the cubic MnRhPtAl(110) surface (F-43m) (4.3 Å thick film) was studied in DFT-r2SCAN, where its surface energy σ equals 1.78 J/m2. Within DFT-PBEsol, the tetragonal LaCu<sub>2</sub>InGe(100) surface (P4/nmm) (8.5 Å thick film) is found to have a surface energy σ of 1.31 J/m2. the orthorhombic K<sub>2</sub>VCl<sub>3</sub>F(010) surface (Immm) (12.2 Å thick film) was studied in PET-OMat-S+D3(BJ) (machine-learned potential) (remark: not the ground state), where its surface energy σ equals 0.39 J/m2. Within DFT-PBEsol, the (010) surface of B4P2AsSb (Cm) (5.0 Å film) is found to have a surface energy σ of 1.50 J/m2. Within DFT (LDA), the tetragonal ordered Cd<sub>0.4</sub>Hg<sub>0.4</sub>Zn<sub>0.2</sub>S(100) surface (I-4m2) (6.1 Å thick film) is found to have a surface energy σ of 0.60 J/m2. The (11-20) surface of La2ZnVO6 (R-3) (11.1 Å film) was studied in DFT-PBEsol, where its surface energy σ equals 0.97 J/m2. Within DFT-HSE06, the rhombohedral CuGePS(11-20) surface (R3m) (3.7 Å thick film) (remark: doubtful: it includes the strain energy of another functional's geometry) is found to have a surface energy σ of 0.46 J/m2. The (110) surface of TiPtCuAl (F-43m) (8.6 Å film) was studied in r²SCAN+SOC, where its surface energy σ equals 1.83 J/m2. Within DFT-HSE06, the tetragonal SrCuMnGe<sub>2</sub>(100) surface (I-4m2) (8.4 Å thick film) (remark: doubtful: it includes the strain energy of another functional's geometry) is found to have a surface energy σ of 1.14 J/m2. Within DFT-r2SCAN, the tetragonal UCuSb<sub>2</sub>(100) surface (P4/nmm) (8.6 Å thick film) (remark: doubtful: it includes the strain energy of another functional's geometry) is found to have a surface energy σ of 0.82 J/m2. Within DFT-PBEsol, the (11-20) surface of RbAu3Si (R3m) (13.6 Å film) is found to have a surface energy σ of 0.59 J/m2. the L12 titanium trialuminide(111) surface (6.8 Å thick film) was studied in EAM (force field), where its surface energy σ equals 0.91 J/m2. the monoclinic Ba<sub>2</sub>GaSnAs(010) surface (P2<sub>1</sub>/m) (4.6 Å thick film) was studied in HSE12 (remark: doubtful: it includes the strain energy of another functional's geometry), where its surface energy σ equals 0.56 J/m2. Within MACE-MPA-0 (machine-learned potential), the tetragonal ZrMoO<sub>4</sub>(110) surface (I4<sub>1</sub>/amd) (3.5 Å thick film) is found to have a surface energy σ of 0.87 J/m2. the rhombohedral Ba<sub>2</sub>SrZn<sub>2</sub>Ga<sub>2</sub>(11-20) surface (R-3m) (9.0 Å thick film) was studied in HISS (remark: doubtful: it includes the strain energy of another functional's geometry), where its surface energy σ equals 0.61 J/m2. The (010) surface of Cs2AgCuO4 (Amm2) (5.2 Å film) was studied in DFT-PBEsol, where its surface energy σ equals 0.13 J/m2. the tetragonal WRh<sub>3</sub>(100) surface (I4/mmm) (7.6 Å thick film) was studied in SOGGA (remark: doubtful: it includes the strain energy of another functional's geometry), where its surface energy σ equals 3.24 J/m2. Within SevenNet-0 (machine-learned potential), the rhombohedral CsLaTe<sub>2</sub>(11-20) surface (R-3m) (7.0 Å thick film) is found to have a surface energy σ of 0.41 J/m2. Within DFT-HSE06, the orthorhombic ordered In<sub>0.5</sub>Ga<sub>0.5</sub>N(010) surface (Pmc2<sub>1</sub>) (11.6 Å thick film) is found to have a surface energy σ of 1.54 J/m2. Within optB88-vdW, the (101) surface of SrCa2Zn3 (P4/mmm) (10.5 Å film) (remark: doubtful: it includes the strain energy of another functional's geometry) is found to have a surface energy σ of 0.83 J/m2. Within DFT-r2SCAN, the rhombohedral BaZrP<sub>2</sub>(11-20) surface (R-3m) (3.9 Å thick film) is found to have a surface energy σ of 0.61 J/m2. Within SOGGA, the (110) surface of Y5Ag (P4/mmm) (10.0 Å film) (remark: doubtful: it includes the strain energy of another functional's geometry) is found to have a surface energy σ of 1.04 J/m2. the rhombohedral Sc<sub>2</sub>SbTe(11-20) surface (R-3m) (8.2 Å thick film) was studied in HISS (remark: doubtful: it includes the strain energy of another functional's geometry), where its surface energy σ equals 0.93 J/m2. the trigonal ZnBi<sub>2</sub>O<sub>6</sub>(11-20) surface (P-31m) (8.2 Å thick film) was studied in DFT-r2SCAN, where its surface energy σ equals 1.00 J/m2. Within r²SCAN+rVV10, the monoclinic Ba<sub>2</sub>CoB<sub>2</sub>O<sub>6</sub>(100) surface (C2/m) (4.2 Å thick film) (remark: not the ground state; doubtful: it includes the strain energy of another functional's geometry) is found to have a surface energy σ of 0.91 J/m2. the monoclinic SnSe<sub>3</sub>(010) surface (P2<sub>1</sub>/m) (8.2 Å thick film) was studied in DFT-HSE06 (remark: doubtful: it includes the strain energy of another functional's geometry), where its surface energy σ equals 0.13 J/m2. the trigonal LaSc<sub>2</sub>NO<sub>2</sub>(11-20) surface (P-3m1) (4.8 Å thick film) was studied in DFT-r2SCAN, where its surface energy σ equals 1.98 J/m2. the monoclinic CsNaZnS<sub>2</sub>(001) surface (C2/c) (8.2 Å thick film) was studied in DFT (LDA) (remark: doubtful: it includes the strain energy of another functional's geometry), where its surface energy σ equals 0.43 J/m2. the tetragonal WRhPt(100) surface (I4mm) (5.5 Å thick film) was studied in DFT (LDA) (remark: doubtful: it includes the strain energy of another functional's geometry), where its surface energy σ equals 3.34 J/m2. Within MEAM (force field), the tetragonal Mn<sub>2</sub>Fe<sub>2</sub>Co<sub>3</sub>(101) surface (I4/mmm) (8.2 Å thick film) is found to have a surface energy σ of 2.15 J/m2. the tetragonal ThNiSi(100) surface (I4<sub>1</sub>md) (8.1 Å thick film) was studied in DFT (LDA) (remark: doubtful: it includes the strain energy of another functional's geometry), where its surface energy σ equals 1.89 J/m2. the tetragonal V<sub>4</sub>Ru<sub>4</sub>Ni<sub>5</sub>(100) surface (I4/m) (4.6 Å thick film) was studied in DFT (LDA) (remark: doubtful: it includes the strain energy of another functional's geometry), where its surface energy σ equals 3.45 J/m2.